Computed values

C49 titanium disilicide | PBEsol + Boltzmann transport (remark: the same calculation in r2SCAN missed its lab check) | a-axis phonon-limited resistivity at 673 K: 31.9 uOhm cm | b-axis phonon-limited resistivity at 673 K: 86.6 uOhm cm | c-axis phonon-limited resistivity at 673 K: 31.7 uOhm cm | directionally averaged electron-phonon resistivity at 673 K: 40.3 uOhm cm